DFT results

Q: What does r2SCAN meta-GGA give for an O atom (neighbours In at 2.02 Å (which has 4 O), In at 2.10 Å (6 O), In at 2.24 Å (4 O); 3.09 Å from the defect) at an O vacancy holding one H (charge 0; as H on metal; the missing O was bonded to 1 In, 1 Ga and 1 Zn; nearest metals Ga at 1.6 Å, In at 1.8 Å, Ga at 2.6 Å, Ga at 3.5 Å and Ga at 3.6 Å) in InGaZnO4 in the amorphous phase (remark: a learned potential made the glass; the structure isn't a minimum in HSE06; this form is never the stable one in HSE06)?
A: The N_s↑ − N_s↓ in the atom's PAW sphere is 0.007 electrons and the α minus β p-electron population in the atom's PAW sphere is 0.056 electrons.